Computed values

Within r²SCAN, a neutral Zr antisite on the Ir site (ZrIr) in Ir1 Pt1 Si2 Zr2 [Pmn2_1] (pure-element reservoirs, 24-atom supercell) is found to have an E_f of 2.38 eV.
The (11-20) surface of Ti4CuAl3 [R3m] (7.1 Å film) was studied in GGA-PBEsol, where its γ_surf equals 1.72 J m-2.
A neutral Mg vacancy (site 2 of 5) in Mg14AgIn [P4/mmm] (32-atom cell, from the pure elements) was studied in optPBE-vdW, where its E_f equals 0.83 eV.
Within GGA-PBEsol, a neutral Cu antisite on the S site (CuS) in Ba1 Cu3 S3 [Pm-3n] (28-atom supercell) is found to have an electronic density of states near the Fermi level (within about 0.4 eV) of 0.303 states/eV per atom.
Within r2SCAN+D3(BJ), Mo1 N16 Pt7 [P-1] (distant dopant pair) (remark: doubtful) is found to have a pairwise interaction energy ΔE_int (positive = repulsive) of 0.022 eV.
the CsCl-type VRu(110) surface (12.6 Å thick layer) was studied in r2SCAN+SOC, where its work function equals 4.64 eV.
Within GGA-PBEsol, Hf2 N3 Zr2 [Cm] is found to have an electronic density of states near the Fermi level (within about 0.4 eV) of 0.438 states/eV per atom.
the Hf1 Rh5 Y4(110) surface [P4/mmm] (9.4 Å thick layer) was studied in GGA-PBEsol, where its γ_surf equals 1.45 J m-2.
Within r2SCANh, a neutral vacant Cl site (VCl) (next to 2 Mg and 1 Mn) in Cl6 Mg1 Mn2 [C2/m] (36-atom supercell) (remark: not the ground state; doubtful: the run may have ended in a false, metastable or unconverged electronic or spin state) is found to have a calculated largest energy gap near the Fermi level of 2.815 eV, a calculated energy separation between the highest filled and lowest empty states of 1.235 eV and a total spin magnetic moment of the cell of 39 μ_B.
Nb1 Rb3 Se3 Te1 [Cmc2_1] was studied in HSE, where its calculated bandgap energy equals 2.42 eV.
F6 Pd1 Rb2 [Fm-3m] was studied in GGA-PBEsol, where its formation enthalpy equals -2.14 eV atom⁻¹.
the Bi4 Ca1 Y3(110) surface [P2/c] (11.2 Å thick layer) was studied in GGA-PBEsol, where its work function equals 4.33 eV.